Calculated properties

PBEsol run on Ga3Al2As5 (space group I-4m2), Si substituting for Ga (site 2 of 2), 1 in 9 finished: substitution energy = 1.45 eV
r2SCAN run on V6IrGa (space group Pm-3), neutral V vacancy, 32-atom cell finished: density of states within about 0.4 eV of the Fermi level = 0.906 states/eV per atom
HISS run on ScIn₃GaN₅ (space group R3m, no. 160) finished: computed band gap = 2.08 eV
DD-PBE0 run on MgZnAl₄O₈ (space group Amm2, no. 38) finished: computed band gap = 7.08 eV
r2SCAN run on TiWPt₂Al₄ (space group Pmm2, no. 25), neutral point defect V_Al (site 2 of 4), 32-atom cell, from the pure elements finished: formation energy = 2.44 eV
PBEsol run on ZrIrP(100) surface (space group Pnma, no. 62), 6.5 Å film finished: work function = 4.55 eV
GAM run on Zr₄CoAg(101) surface (space group P4/mcc, no. 124), 8.3 Å film finished: work function = 3.36 eV
LDA run on strontium mononitride (space group C2/m, no. 12) finished: density of states within about 0.2 eV of the Fermi level = 0.527 states/eV per atom
BEEF-vdW run on La₂Ni₃IrSn₄ (space group C222, no. 21), point defect Pb_Sn (site 2 of 3), 1 in 12 (remark: doubtful: it includes the strain energy of another functional's geometry) finished: substitution energy = 0.84 eV
r2SCAN run on Mg₂TiAu₃(101) surface (space group P4/mmm, no. 123), 12.1 Å film finished: density of states within about 0.2 eV of the Fermi level = 0.530 states/eV per atom, spin polarisation near the Fermi level = 16.95 %, largest spin moment on one atom = 1.057 μB
HSE06 run on PdNiGe₂(010) surface (space group P2₁/m, no. 11), 5.3 Å film finished: computed band gap = 0.00 eV
r2SCAN run on NiAg₂Cu₄(112̄0) surface (space group R3m, no. 160), 5.3 Å film finished: work function = 4.29 eV